Formula, Space group, Method, Result
Mn2SiON2, Cmc21, r2SCAN+rVV10, ρ_calc 4.41 g/cm^3; cohesive energy per atom 5.31 eV per atom
tetragonal MnCoAl2, P4/mmm, r2SCAN, calculated E_gap 0.00 eV
hexagonal MoN2, P63/mmc, r2SCAN, ρ_calc 7.27 g/cm^3; energy relative to competing phases 32 meV atom⁻¹; cohesive energy per atom 5.48 eV per atom
rhombohedral CH3NH3SnI3, R3m, r2SCAN, calculated E_gap 0.91 eV
cubic Cs2SbBrCl6, Fm-3m, r2SCAN+rVV10, magnetic moment 0.00 μ_B/atom
TlHgF3, R3m, r2SCAN, K_0 39 GPa
orthorhombic TiRhGe, Pnma, r2SCAN, shear modulus μ 76 GPa; Young modulus 200 GPa
rhombohedral RbLaO2, R-3m, derived from the RPA on the volume (on PBEsol's orbitals), density calculated in the random-phase approximation 5.41 g/cm^3